At the PBEsol level, In5PAs4 in I-4 shows a lowest zone-center optical phonon frequency (negative if imaginary) of 58.75 cm-1.